Computed values

When a Ge dangling bond backed by two Ge atoms and one Si atom near the interface of SiO2 on Si0.25Ge0.75(001) at its own lattice constant (0.5 Å into the Si0.25Ge0.75 from interface 2, total charge 0, reaction: Ge• + HCl → Ge-Cl + H) is calculated with r2SCAN (remark: one path at one site in one model; the released atom ends up bonded, not free; the reactants have a lower arrangement; not checked against measurements), the reaction energy is -0.84 eV.

When a regular Si-N bond near the interface of nitrided SiO2 on the polar faces of 4H-SiC (0.3 Å into the amorphous SiO2 from interface 1, the Si face, (0001), of 4H-SiC against nitrided SiO2, total charge 0, reaction: Si-N + HF → Si-F + H-N) is calculated with HISS (remark: one path at one site in one model; an end point may not be fully relaxed; the path dips below its start; not checked against measurements), the reaction energy is 0.42 eV.

We ran HISS on an N vacancy near the interface of Al2SiO5 on GaN(0001) (0.8 Å into the GaN from interface 2, the N face, (000-1), of GaN against Al2SiO5, total charge +1, reaction: among the atoms of the N vacancy + H2, a step that breaks Ga-H and Si-H and forms Ga-H and Si-H) (remark: one path at one site in one model; not checked against measurements) and found that its reaction energy is 0.00 eV.

We ran r2SCAN on a germanium dangling bond back-bonded to three oxygen atoms near the interface of GeO2 with Ge(001) (3.7 Å into the amorphous GeO2 from interface 2, total charge 0, reaction: Ge-H + NH3 → Ge-NH2 + H2) (remark: one path at one site in one model; the bonds that change differ from those named; the products have a lower arrangement; not checked against measurements) and found that its reaction energy is 0.29 eV.

We ran HSE06 on a Si dangling bond with three Si back-bonds in the near-interface region of Si(001) covered by HfO2 (0.6 Å into the Si from interface 1, the upper (001) face of Si against HfO2, total charge 0, reaction: Si-H + HF → Si-F + H2) (remark: one path at one site in one model; an end point may not be fully relaxed; the path dips below its end; not checked against measurements) and found that its reaction energy is -0.38 eV.

We ran r²SCAN+rVV10 on an O vacancy near the interface of amorphous SiO2 on monolayer MoS2 (4.5 Å into the amorphous SiO2 from interface 1, total charge 0, reaction: Si-Si + a free H atom → Si• + H-Si, or a bridge of H) (remark: one path at one site in one model; may include a change elsewhere in the stack; the start was held apart, and is no minimum; not checked against measurements) and found that its reaction energy is -0.79 eV.